According to r2SCAN+U, SnVO(PO4) [P-1] has a number of 5s electrons per tin atom in filled states of 1.7, an occupied Sn 5s band centre relative to the VBM of -4.58 eV, a number of 5p electrons per tin atom in filled states of 1.1, an occupied Sn 5p band centre relative to the VBM of -4.67 eV, a number of 3d electrons per vanadium atom in filled states of 3.1 and an occupied V 3d band centre relative to the VBM of -2.69 eV.
At the r²SCAN level, Cr3Fe3SiAs2 [P-62m] shows a number of 4s electrons per arsenic atom in filled states of 1.5, an E_F-referenced center of mass of the occupied As 4s partial DOS of -12.52 eV, a number of 4p electrons per arsenic atom in filled states of 3.9 and an E_F-referenced center of mass of the occupied As 4p partial DOS of -4.73 eV.
At the r²SCAN level, LaPdZn [P-62m] shows a number of 5d electrons per lanthanum atom in filled states of 2.4, an E_F-referenced center of mass of the occupied La 5d partial DOS of -2.22 eV, a number of 4f electrons per lanthanum atom in filled states of 0.2, an E_F-referenced center of mass of the occupied La 4f partial DOS of -1.98 eV, a number of 4d electrons per palladium atom in filled states of 9.3 and an E_F-referenced center of mass of the occupied Pd 4d partial DOS of -3.42 eV.
At the r2SCAN+rVV10 level, PaO2Cl [Cmcm] shows a number of 6d electrons per protactinium atom in filled states of 1.5, an occupied Pa 6d band centre relative to the VBM of -3.26 eV, a number of 5f electrons per protactinium atom in filled states of 1.5, an occupied Pa 5f band centre relative to the VBM of -2.02 eV, a number of 2p electrons per oxygen atom in filled states of 4.5 and an occupied O 2p band centre relative to the VBM of -2.48 eV.